First-principles data

Calculations on YInCO [P6_3mc] with LDA yield an electron effective mass of 0.29 m_e. Calculations on CdScAsS [R3m] with r2SCAN-L yield an electron effective mass of 0.27 m_e.